Computed values

Formula; System; Method; Remark; Migration energy for exchange with a neighbouring W vacancy [eV]
amorphous Ru46W28N26 with one W atom replaced by Sn; site average; r²SCAN; "not checked against measurements; a learned potential made the glass; only 2 sites gave a value; sites were chosen for an easy hop of the host's atom"; 1.60
P on W's site in amorphous Ta40W35Si25; mean over sites; r²SCAN; "not checked against measurements; a learned potential made the glass; only 2 sites gave a value; sites were chosen for an easy hop of the host's atom"; 0.85
Hf on W's site in amorphous W50Si20N30; mean over sites; PBEsol on r2SCAN geometries; "not checked against measurements; a learned potential made the glass; some hops end in hardly any well; sites were chosen for an easy hop of the host's atom"; 0.83
amorphous W36Si14N50 with one W atom replaced by B; site average; r²SCAN; "not checked against measurements; a learned potential made the glass; some hops don't start from their lowest state; sites were chosen for an easy hop of the host's atom"; 1.35